Task: estimate the rev-vdW-DF2 result for Al(hfac) adsorbed on Rh(100) (hfac: hexafluoroacetylacetonate).
Answer: aluminum–oxygen bond length in the adsorbate 1.76 Å and longest carbon-fluorine bond length in the adsorbate 1.37 Å

Task: estimate the rev-vdW-DF2 result for the reaction 3 Hf(N(CH3)2)3Cp(g) + 4 (CH3)2NNH2(g) → Hf3N4(s) + 3 CpH(g) + 3 HN(CH3)2(g) + CH3NCH2(g) + 9/2 C2H4(g) + 9 HCN(g) + 15 H2(g) (remark: this method missed its lab check, putting depositions too far uphill).
Answer: ZPE-uncorrected reaction energy (electronic energies only) 16.79 eV, Gibbs free energy of reaction at 200 °C and 1 bar partial pressure of each gas -6.64 eV, Gibbs free energy of reaction at 300 °C and 1 bar partial pressure of each gas -10.60 eV and Gibbs free energy of reaction at 400 °C and 1 bar partial pressure of each gas -14.57 eV

Task: estimate the r²SCAN result for an O atom (bonded to 2 In and 1 Ga; 4.00 Å from the defect) at interstitial H (charge -1; as H on metal; nearest metals In at 1.8 Å, In at 2.0 Å, Ga at 2.7 Å, In at 3.5 Å and In at 3.6 Å) in amorphous oxide of In and Ga in the atomic ratio 2:1 (remark: not checked against measurements; a learned potential made the glass; usually not the lowest form at this charge; includes a lasting rearrangement of the glass; without the cell's charged background, about 0.2 eV higher per unit of positive charge; with the core hole its sign may differ).
Answer: O 1s binding energy shift in the initial-state approximation, relative to the O mean in the pristine film -0.27 eV and ΔEB(O 1s, initial state) with respect to the same site in the defect-free cell -0.29 eV

Task: estimate the rev-vdW-DF2 result for the MoO2Cl–Cl bond-breaking step MoO2Cl2* → MoO2Cl* + Cl* on Si-terminated t-MoSi2(112) with 4.0 N(CH3)2 nm⁻² preadsorbed (1.24 nm² cell) (remark: the saddle has no imaginary mode on a rigid slab; the surface itself rearranges).
Answer: breaking Mo-Cl bond distance at the TS 3.44 Å, q_Bader(ads) at the TS -3.16 e and zero-point energy correction to the forward activation energy -0.01 eV

Task: estimate the PBEsol result for substitutional Sc (Ir site) at the 1/2⟨110⟩ dislocation of 60° character in Ir (Fm-3m) (Burgers vector 1/2⟨110⟩, line along ⟨110⟩, glide plane (111), one defect per 8.1 Å of line).
Answer: distance from the dislocation core center to the most stable site 3.6 Å

Task: estimate the r²SCAN result for silicon diffusing by the vacancy mechanism in MoP (P-6m2) (on Mo's site, paired with a vacancy of Mo) (remark: this method missed its lab check; a structure wasn't relaxed in its final electronic state).
Answer: Ea for diffusion at constant cv 2.84 eV

Q: What does DD-PBE0 give for chlorine incorporated in place of oxygen in an amorphous oxide of In, Ga and Zn in the atomic ratio 1:3:2 (mean over sites) (remark: a learned potential made the glass; not checked against measurements)?
A: The Fermi level, counted upwards from the conduction band minimum, at which the ion takes two electrons and parts into a neutral O vacancy and a distant ion (charge +1) is -0.44 eV.

Task: estimate the rev-vdW-DF2//r²SCAN+rVV10 result for the etch step (*Ge)(*GeH)2Ge(OH) + H2O(g) + NH3(g) → (*Ge)(*GeH)Ge(OH)2 + *GeH2 + NH3(g) (H2O breaking the Ge-Ge chain bond, with NH3 as the proton's relay) on H-covered Ge(110) with one adatom bound to each topmost Ge (1.36 nm² cell) (remark: r2SCAN+rVV10 missed its lab check on barriers).
Answer: E(TS) − E(adsorbed reactants) 1.94 eV, TS energy relative to isolated reactants 1.11 eV and reverse barrier height measured from the adsorbed product state 0.32 eV

Q: What does RPBE//rev-vdW-DF2 give for the reaction TiBr4* → TiBr3* + Br* on Al-terminated Al3Ti(110) precovered with 3.6 CH3CH(CH2)CH3 per nm² (1.4 nm² cell) (remark: the layer rearranges into a higher form than its reference, and a lower one may exist; it binds differently on the clean surface; the clean surface's value is doubtful)?
A: The ΔΔE_TS (covered − clean, each vs. gas phase) is 4.23 eV.

Task: estimate the rev-vdW-DF2 result for the band of the antisymmetric C-H stretch of CH3 bonded to O (4 modes per cell) at the reacting site after the step Si-H* + SiPh(OMe)3 → Si-SiPh(OMe)2* + MeOH on dimerized Si(100) slab (2×1 reconstruction, one terminal H per dimer atom) (1.2 nm² cell) (remark: the product may have lower forms).
Answer: harmonic band position averaged over modes with intensities as weights 2978 cm^-1

Task: estimate the HISS result for a C_i center in monoclinic ZrO2 (P2_1/c) (net spin 1 μB at charge +1 and 0 μB at charge 0) (remark: one charge is never the lowest (negative U); the host also self-traps holes; from an extrapolated curve; such barriers missed their lab check, and real ones can be far lower).
Answer: hole capture barrier Eb (classical, CCD, initial charge state q = 0) 2.11 eV

Q: What does r²SCAN+rVV10 give for atomic H adsorbed on amorphous Si3N4 with 4.3 NH2 and 4.3 NH per nm² (coverage 0.86 per nm²) (remark: a self-trapped state could be lower; one small patch, and a learned potential made the glass; the surface is metastable, as it has a lower form)?
A: The total Bader charge summed over the adsorbate atoms, net of nuclear charge is 0.21 e, the vacuum energy level shift on adsorption is 1.17 eV and the modulus of the adsorbate's Hirshfeld-projected spin magnetic moment is 0.14 μB.

Task: estimate the r²SCAN result for an O vacancy with added H and NH2 near the interface of SiO2 on Si(001) (model 2) (0.8 Å into the Si from interface 1) (remark: one site in one model; this method missed its lab check).
Answer: N–H bond length in charge state 0 1.014 Å, harmonic N-H stretch wavenumber, charge state 0 3523 cm^-1, anharmonic N-H stretch vibration wavenumber, q = 0 3376 cm^-1, harmonic ν̃(N–D) for defect charge 0 2574 cm^-1 and N-D stretch frequency including anharmonicity, defect charge 0 2495 cm^-1

Task: estimate the r²SCAN+rVV10 result for the etch step *GaCl + Cl2(g) → *GaCl-Cl + Cl (on 1 P), where Cl is shared with Ga (Cl2 splitting its Cl-Cl bond; once the site has reacted with 1 Cl2) on unpassivated GaP(110) surface (1.25 nm² cell) (remark: the molecule first splits at other atoms; the saddle covers only a later part of the step; charges from the smooth valence density).
Answer: net Bader charge on the atoms originating from the gas at the transition state -1.17 e

Task: estimate the HSE06-D3(BJ)//r²SCAN+rVV10 result for the etch step (*O)3SiF + HF(g) → (*O)2SiF2 + *OH (HF breaking the Si-O back bond, with a neighbouring group of the surface as the proton's relay) on low quartz SiO2(10-10) with 7.6 vicinal silanols per square nanometre (1.31 nm² cell) (remark: not checked against measurements).
Answer: E_ads of the reactant (negative if bound) -0.66 eV and energy change on forming the product from the separated reactants -0.30 eV

Task: estimate the HSE06 on r²SCAN+rVV10 geometries result for rhenium-doped 2H-WSe2 (P63/mmc) at a doping concentration of 2.0×10²¹ cm⁻³ (12.5% of W sites) (bulk layered crystal, periodic array of neutral dopants, at the undoped r2SCAN+rVV10 lattice, site symmetry mm2, no spin-orbit coupling) (remark: not checked against measurements; another form is close in energy, and other methods may prefer it; its carriers are neither clearly free nor bound).
Answer: energy of the conduction valley at 0.25 along K→H above the CBM, undoped host 0.259 eV, E_VBM − Ev(K) in the undoped host 0.192 eV and Δ(E_VBM − E_K) of the valence valley at K on doping -0.104 eV